| formula | space group | system | theory | remark | result | experimental value |
|---|---|---|---|---|---|---|
| Na2HgGeTeSSe2 | P1 | - | r²SCAN | without LO-TO splitting | ω$_{max}$(Γ) 364 cm^-1 | - |
| Ir$_{2}$RuNb | P4/mmm, no. 123 | - | r²SCAN | - | calculated band gap 0.0 eV | - |
| Zr$_{4}$CO$_{3}$ | Pm-3m, no. 221 | - | HSE | doubtful: the cell and its end members may not have kept one structure | mixing enthalpy with respect to Fm-3m ZrC and Fm-3m ZrO -98.58 meV per atom | - |
| InGa$_{2}$PBi$_{2}$ | P3m1, no. 156 | - | r2SCAN+D3(BJ) | - | electronic density of states near the Fermi level (within about 0.2 eV) 0.124 states/eV per atom | - |
| LaTaN2O | Pmc21 | - | r²SCAN | without LO-TO splitting | ω$_{max}$(Γ) 925 cm^-1 | - |
| MgPdSrBa | R3m, no. 160 | - | optB86b-vdW | doubtful | average electron speed at the Fermi level 2.884 10⁵ m/s | - |
| ordered Al$_{0.25}$In$_{0.75}$P$_{0.75}$Sb$_{0.25}$ | Pm, no. 6 | -1.2% uniaxial strain along [100] | r²SCAN | - | volume per atom 26 Å3/atom | - |
| ordered Mg$_{0.25}$Hg$_{0.75}$Se$_{0.25}$Te$_{0.75}$ | R3m, no. 160 | - | r²SCAN | - | cell length a 4.572 Å; lattice constant c 44.49 Å; density 6.729 g/cc; mean nearest-neighbour distance 2.765 Å; minimum first-shell coordination distance d$_{min}$ of Hg 2.675 Å; first-shell Hg bond distance (max.) 2.853 Å | - |
| Ti2ZnGe | P4/mmm | - | HSEsol | - | compression modulus 142 GPa | - |
| magnesium silicide (Mg$_{2}$Si) | Fm-3m, no. 225 | -1% biaxial strain in the (001) plane | HSE | - | calculated min. direct gap 2.640 eV; strain energy E$_{s}$ 1.919 meV per atom; mean in-plane stress σ$_{∥}$ (positive = tensile) -1.472 GPa | unstrained Mg2Si (Fm-3m): smallest direct gap = 2.17 eV |
| Zn$_{4}$MgAg | P-6, no. 174 | - | DFT-LDA | - | volume per atom 15 Å3/atom | - |
| SnAuPdZr | F-43m, no. 216 | - | vdW-DF3-opt1 | - | calculated band gap 0.0 eV | - |